Computed values

[vdW-DF-C09] KZnP (space group P6_3/mmc), neutral Zn-site vacancy, -1% biaxial (0001) strain, 24-atom supercell, elemental reference states: formation enthalpy = 2.18 eV
[MACE-MPA-0 (machine-learned potential)] ordered In0.5Al0.5GaO3 (space group R3): polycrystalline shear modulus in the Voigt-Reuss-Hill approximation = 84.92 GPa, aggregate Young's modulus Y (VRH) = 220.7 GPa, C11 = 334.8 GPa, C12 = 148.6 GPa, C13 = 103.7 GPa, C33 = 284.6 GPa
[PET-OMat-S (machine-learned potential)] TiMnZnPb (space group Pmm2): polycrystalline shear modulus in the Voigt-Reuss-Hill approximation = 25.82 GPa, aggregate Young's modulus Y (VRH) = 68.73 GPa, ν (Hill average) = 0.331, longitudinal sound velocity v_l (polycrystalline) = 3.425 km s⁻¹, S-wave velocity of the polycrystalline material = 1.721 km s⁻¹, θ_D^el = 219.8 K
[r²SCAN] AlBN2 (space group R3m): a = 2.852 angstrom, c-axis lattice parameter = 13.97 angstrom
[GGA-PBE] ScInAl4N6 (space group Cm), Pb substitutional on Al (site 2 of 2), 1-in-12 replacement: theoretical maximum bandgap in the neighbourhood of the Fermi energy = 2.006 eV, theoretical energy separation between the highest filled and lowest empty states = 0.000 eV
[PET-OMAD-S (machine-learned potential)] LaRhGe3 (space group I4mm), (100) surface, 4.5 Å film: E_surf = 0.99 J/m²
[GGA-PBE] ScInGaAlO6 (space group R3): a = 5.217 angstrom, c-axis lattice parameter = 13.75 angstrom, density = 5.420 g/cm³, nearest-neighbor distance averaged over all atoms = 1.965 angstrom, average distance between In and its 6 nearest neighbours = 2.210 angstrom, average distance between Sc and its 6 nearest neighbours = 2.135 angstrom
[DFT-LDA] CrTiN2(110) (space group P4/mmm), thickness t = 8.3 Å: work function = 3.60 eV
[GGA-PBEsol] TaVRu2 (space group P4/mmm): electronic density of states near the Fermi level (within about 0.2 eV) = 0.976 states/eV per atom, ⟨v_F⟩ = 3.499 10⁵ m/s, polycrystalline shear modulus in the Voigt-Reuss-Hill approximation = 83.72 GPa, aggregate Young's modulus Y (VRH) = 227.8 GPa, C11 = 432.4 GPa, C12 = 161.2 GPa
[rVV10] ordered Si0.5Ge0.5 (space group Iba2) (remark: doubtful: it includes the strain energy of another functional's geometry): formation energy from the elements = 0.20 eV per atom
[GGA-PBEsol] HfSnSe4(001) (space group I4_1/a), thickness t = 3.4 Å (remark: doubtful): electronic density of states near the Fermi level (within about 0.2 eV) = 0.588 states/eV per atom
[r²SCAN+D3(BJ)] Laves phase CsBi2 (space group Fd-3m), neutral Bi vacancy, 24-atom cell, Cs-rich (remark: doubtful: it includes the strain energy of another functional's geometry): formation enthalpy = 0.23 eV
[MS2] LiGaSe2(11-20) (space group R3m), thickness t = 6.1 Å: theoretical smallest direct gap = 1.827 eV; vs lab value: bulk LiGaSe2 (Pna21): band gap = 3.34 eV (single crystal, 298 K)
[PBE+D3] In2Al2AsSb3 (space group Pm): theoretical energy separation between the highest filled and lowest empty states = 0.043 eV
[DFT-LDA] zinc-blende BP(110) (space group F-43m), thickness t = 8.0 Å: ionization potential = 5.86 eV
[GGA-PBEsol] B2 CoFe(110), thickness t = 8.0 Å: E_surf = 2.66 J/m²
[GGA-PBEsol] ordered Mg0.875Zn0.125O (space group Cmmm): theoretical maximum bandgap in the neighbourhood of the Fermi energy = 3.812 eV, theoretical energy separation between the highest filled and lowest empty states = 3.812 eV
[RPBE] Cs3BrI2(110) (space group P4/mmm), thickness t = 9.4 Å (remark: doubtful: it includes the strain energy of another functional's geometry): E_surf = 0.04 J/m²
[PET-OMat-S (machine-learned potential)] L12 Ni3Fe (space group Pm-3m), neutral Fe-site vacancy, Fe-rich limit, 32-atom supercell: formation enthalpy = 1.68 eV
[PW91] ordered TiSi0.5Ge0.5(010) (space group C2/m), thickness t = 7.3 Å (remark: doubtful: it includes the strain energy of another functional's geometry): E_surf = 1.57 J/m²
[DFT-LDA] 2H delafossite CuGaO2(10-10), thickness t = 5.1 Å: ionization potential = 5.33 eV
[GGA-PBEsol] NaYS2 (space group R-3m), (11-20) surface, 9.8 Å film: electron affinity (EA) = 2.92 eV
[GGA-PBE] Hg2ZnS2Se(11-20) (space group P3m1), thickness t = 8.3 Å: ionization potential = 5.67 eV
[PET-MAD-S 1.6+D3(BJ) (machine-learned potential)] InGaSSe (space group Cm): lowest zone-centre optic mode frequency (negative when imaginary) = 46.81 1/cm
[optB86b-vdW] YVO4 (space group I41/amd), (100) surface, 7.1 Å film (remark: doubtful: it includes the strain energy of another functional's geometry): E_surf = 0.73 J/m²
[GGA-PBEsol] Li4Cl3Br (space group R-3m): lowest zone-centre optic mode frequency (negative when imaginary) = 69.98 1/cm
[vdW-DF-C09] ordered PtS1.5Te0.5 (space group P3m1), N substitutional on S (site 2 of 3), 1-in-12 replacement (remark: doubtful: it includes the strain energy of another functional's geometry): energy of substitution = 3.16 eV
[GGA-PBE] Sr2ZrSnO6(100) (space group P4/mbm), thickness t = 8.7 Å: electron affinity (EA) = 3.70 eV
[GGA-PBEsol] In2GaNSb2(100) (space group I-4m2), thickness t = 6.1 Å (remark: doubtful: the cell's symmetry or starting geometry may have kept it from a lower structure): film thickness measured between the outermost atomic centers = 5.101 angstrom
[DFT-LDA] GeBiSbTe4, neutral Te-site vacancy (next to 3 Bi and 3 Ge) in a sheet, supercell size: 28 atoms: theoretical maximum bandgap in the neighbourhood of the Fermi energy = 0.357 eV, theoretical energy separation between the highest filled and lowest empty states = 0.357 eV
[revTPSS] tungstenite (WS2) (space group P6_3/mmc): theoretical band gap = 1.01 eV; vs lab value: band gap = 1.4 eV (2H, bulk, indirect)
[optB88-vdW] ZnSiAsSb (space group R3m): electronic density of states near the Fermi level (within about 0.4 eV) = 0.070 states/eV per atom